DFT results

VRuCoGa in F-43m, (110) surface, 6.2 Å film by GGA-PBEsol (remark: doubtful) → magnetic moment 0.00 μ_B/atom
hexagonal Nb2Co3Sn in P63/mmc, (10-10) slab, 4.3 Å film by HSE → magnetic moment 1.05 μ_B/atom
tetragonal LiFeCl4 in I-4, (100) slab, 11.1 Å film by HSE03 → magnetic moment 0.83 μ_B/atom
AcCuTeO6 in P312, (11-20) surface, 7.8 Å film by HSE → magnetic moment 0.04 μ_B/atom
PuOF in P4/nmm, (100) surface, 5.9 Å film by r²SCAN → magnetic moment 1.67 μ_B/atom
tetragonal ScFeSi in P4/nmm, (100) slab, 9.7 Å film by r²SCAN (remark: doubtful) → magnetic moment 0.20 μ_B/atom
FeCoB2 in P21/c by r²SCAN → magnetic moment 0.26 μ_B/atom
KCrSeTe in R3m, (11-20) surface, 5.9 Å film by r²SCAN+rVV10 → magnetic moment 0.75 μ_B/atom
monoclinic MoVSeTe3 in C2/m, two-dimensional crystal, 1 layer by PBEsol+SOC → magnetic moment 0.15 μ_B/atom
tetragonal Co3Cu in P4/mmm by r²SCAN → magnetic moment 1.32 μ_B/atom
rhombohedral Rh2Co5 in R-3m, (11-20) slab, 6.4 Å film by GGA-PBEsol → magnetic moment 1.44 μ_B/atom
tetragonal BaMnIrAs2 in I-4m2, (100) slab, 5.9 Å film by r²SCAN (remark: not the ground state) → magnetic moment 0.80 μ_B/atom
tetragonal Hf4MnFe3 in P4/mmm, (110) slab, 11.0 Å film by r²SCAN → magnetic moment 0.48 μ_B/atom
tetragonal VTe4 in P4/nbm, two-dimensional crystal, 1 layer by r²SCAN+D3(BJ) → magnetic moment 0.25 μ_B/atom
orthorhombic VCoAs in Pnma, (001) slab, 3.4 Å film by DFT-LDA → magnetic moment 0.00 μ_B/atom
monoclinic HfMnO4 in P2/c, (010) slab, 5.1 Å film by HSE (remark: not the ground state) → magnetic moment 0.50 μ_B/atom